According to r²SCAN, Ba2HfZrO6 (Fm-3m) (-3% biaxial strain in the (001) plane) has an elastic strain energy of 34.99 meV per atom and a mean in-plane stress σ∥ (positive = tensile) of -13.33 GPa.
According to rSCAN, ordered MgS₀.₅Te₀.₅ (P3m1) ((0001) biaxial strain, ε = +1.5%) has an elastic strain energy of 2.742 meV per atom and a mean in-plane stress σ∥ (positive = tensile) of 1.117 GPa.
According to r²SCAN, La₄Se₃SCl₄ (Pm) ((001) biaxial strain, ε = +2.4%) has an elastic strain energy of 9.710 meV per atom and a mean in-plane stress σ∥ (positive = tensile) of 2.471 GPa.
According to GGA-PBEsol, Rb₂ZrCl₂I₄ (C2/m) ((001) biaxial strain, ε = +1%) has an elastic strain energy of 0.636 meV per atom and a mean in-plane stress σ∥ (positive = tensile) of 0.268 GPa.
At the MACE-MPA-0 (machine-learned potential) level, AuGaTe₂ (I-42d) (under uniaxial strain of +2.4% in the [110] direction) shows an elastic strain energy of 2.258 meV per atom and a uniaxial stress (tension positive) of 0.968 GPa.
At the EAM (force field) level, MoSi2-type Au2Al (I4/mmm) (+3% biaxial strain in the (110) plane, other dimensions held) shows an elastic strain energy of 22.27 meV per atom and a mean in-plane stress σ∥ (positive = tensile) of 6.332 GPa.
According to GGA-PBEsol, CdZnSe2 (P-4m2) (+1% biaxial strain in the (001) plane) has an elastic strain energy of 0.746 meV per atom and a mean in-plane stress σ∥ (positive = tensile) of 0.561 GPa.
At the r²SCAN level, Ga₅N₃As₂ (R3m) (ε_biax = +2% in the (10-10) plane, all other strains zero) shows an elastic strain energy of 10.43 meV per atom and a mean in-plane stress σ∥ (positive = tensile) of 5.082 GPa.
According to PET-OMAD-S (machine-learned potential), CMo₂ (P-3m1) ((10-10) biaxial strain, ε = -0.75%) has an elastic strain energy of 2.065 meV per atom and a mean in-plane stress σ∥ (positive = tensile) of -3.563 GPa.
According to GFN1-xTB (tight binding), zinc-blende BP (F-43m) (+1.5% shear strain between [110] and [001]) has an elastic strain energy of 1.330 meV per atom and a shear stress of 2.385 GPa.
At the GGA-PBEsol level, KSnS3 (P-1) (-4.5% biaxial strain in the (001) plane, other dimensions held) shows an elastic strain energy of 18.30 meV per atom and a mean in-plane stress σ∥ (positive = tensile) of -2.622 GPa.
At the r²SCAN level, silver gallium telluride (I-42d) (shear strain of +3.6% between the [100] and [001] directions) shows an elastic strain energy of 3.008 meV per atom and a shear stress of 0.872 GPa.
According to Stillinger-Weber (force field), zinc-blende CdS (F-43m) (+3% shear strain between [110] and [001]) has an elastic strain energy of 3.248 meV per atom and a shear stress of 1.397 GPa.
At the r²SCAN level, Sr₂Bi₂O₇ (Imma) ((010) biaxial strain, ε = -0.5%) shows an elastic strain energy of 0.472 meV per atom and a mean in-plane stress σ∥ (positive = tensile) of -1.000 GPa.
At the EAM (force field) level, AuAg2 (C2/m) (-0.75% biaxial strain in the (001) plane) shows an elastic strain energy of 0.806 meV per atom and a mean in-plane stress σ∥ (positive = tensile) of -1.033 GPa.
At the r²SCAN level, MgCd₃SeTe₃ (Pmm2) (under uniaxial strain of -1% in the [010] direction) shows an elastic strain energy of 0.427 meV per atom and a uniaxial stress (tension positive) of -0.419 GPa.